Simulation summary

monoclinic Cl₄F₂GeK₂ [C2/m] was studied in DFT-r2SCAN, where its mean atoms-in-molecules (AIM) charge on K equals 0.89 e, its mean atoms-in-molecules (AIM) charge on Ge equals 2.28 e, its mean atoms-in-molecules (AIM) charge on Cl equals -0.64 e and its mean atoms-in-molecules (AIM) charge on F equals -0.75 e.

Within DFT-r2SCAN, triclinic BaGa₂O₁₄P₄ [P1̄] is found to have an elastic tensor component C24 of 4.8 GPa, an elastic tensor component C25 of 1.0 GPa, an elastic tensor component C26 of -15.8 GPa, an elastic tensor component C34 of 2.3 GPa, an elastic tensor component C35 of 0.1 GPa and an elastic tensor component C36 of -8.6 GPa.

Within DFT-r2SCAN, orthorhombic AuIn₂Na [Cmcm] is found to have a calculated bandgap of 0.00 eV.

Within DFT-r2SCAN, tetragonal CaPd₂Zn₂ [I4/mmm] is found to have a DOS at E_F of 0.40 per eV per atom.

Within DFT-r2SCAN, tetragonal CsNdO₇Ta₂ [P4/mmm] (remark: 4f levels left out) is found to have a pressure derivative of the band gap of 7.5 meV/GPa, a calculated volume deformation potential of the band gap a_V of -0.59 eV, a calculated a_V (lowest direct gap) of 1.27 eV and a K of 78.7 GPa.

Within DFT-r2SCAN, wurtsalt ZnZrN2 [P3m1] is found to have an electron density-of-states effective mass of 8.9 mₑ, a 300 K effective density of conduction-band states N_C of 6.7e+20 per cm³, an energy of the next conduction band above the lowest one of 1.56 eV, a m_h* of 0.61 mₑ, a m*_DOS,h of 1.2 mₑ and a N_V (300 K) of 3.4e+19 per cm³.

monoclinic Hf₂Mn₃Si [C2/m] was studied in DFT-r2SCAN, where its nearest-neighbour Mn–Mn distance equals 2.49 angstrom, its shortest Mn–Si distance equals 2.51 angstrom and its shortest Hf–Si distance equals 2.91 angstrom.

Within DFT-r2SCAN, tetragonal Ni₄Pt₅Zn [P4/mmm] is found to have a DOS at E_F of 0.81 per eV per atom.

Within DFT-r2SCAN, tetragonal IrLa₂Zn₇ [P4̄m2] is found to have a bulk modulus of 83 GPa.

Ba3CuSb2O9 [C2/m] was studied in r2SCAN+U, where its convex hull distance ΔE_hull equals 7 meV per atom, its volumetric mass density equals 6.98 g/cm^3 and its SOC-corrected formation energy equals -2.255 eV per atom.

Within r2SCAN+rVV10, tetragonal AlAs₄Sn₂Zn [I4̄2m] is found to have a modulus of rigidity of 11.2 GPa, a modulus of elasticity of 31.6 GPa, a ν of 0.41, a volumetric mass density of 5.05 g/cm^3, a K of 57.9 GPa and a universal elastic anisotropy index of 0.16.

Within DFT-r2SCAN, hexagonal FeIn₂Zr₆ [P6̄2m] is found to have a shortest Zr–Fe distance of 2.61 angstrom and a shortest Zr–In distance of 3.05 angstrom.